DFT (PBEsol) gives the (11-20) surface of LaNiGa [P63/mmc] (4.3 Å film) an E_surf of 1.22 J/m². MACE-MPA-0 (machine-learned potential) gives a (010)-oriented surface of Ni3Cu7 [C2/m, monoclinic] (5.3 Å thin film) an E_surf of 1.62 J/m². SCAN+rVV10 predicts that the (101) surface of PtAu4Cu5 [P4/mmm] (11.0 Å film) (remark: doubtful: it includes the strain energy of another functional's geometry) has an E_surf of 1.78 J/m². PET-OMat-S (machine-learned potential) gives a (110)-oriented surface of rock-salt SnAs [Fm-3m, cubic] (12.1 Å thin film) an E_surf of 0.39 J/m². DFT (PBEsol) predicts that a (100)-oriented surface of HfTi2C [Cmmm, orthorhombic] (9.2 Å thin film) has an E_surf of 2.05 J/m². HSEsol gives a (10-11)-oriented surface of Au2AgZn4 [R-3m, rhombohedral] (7.4 Å thin film) (remark: doubtful: it includes the strain energy of another functional's geometry) an E_surf of 1.14 J/m². DFT (r2SCAN) predicts that a (010)-oriented surface of K2VCl3F [Immm, orthorhombic] (7.3 Å thin film) (remark: not the ground state) has an E_surf of 0.34 J/m². hybrid DFT (HSE06) gives a (100)-oriented surface of Cu2GaAsSe4 [I-42m, tetragonal] (14.2 Å thin film) (remark: doubtful: it includes the strain energy of another functional's geometry) an E_surf of 0.43 J/m².